DFT results

amorphous InGaZnO4 generated with a cooling rate of 3 K/ps, Ga atom (bonded to 4 O; 3.54 Å from the defect) at an O vacancy (charge 0; the missing O was bonded to 1 In, 1 Ga and 2 Zn; nearest metals Ga at 1.6 Å, Zn at 1.9 Å, Zn at 2.5 Å, In at 2.5 Å and Ga at 3.5 Å) by r2SCAN (remark: such values missed their lab check; a learned potential made the glass) -> ⁷¹Ga quadrupole coupling C_Q (eQV_zz/h) 11.8 MHz, asymmetry parameter η of the electric field gradient tensor 0.33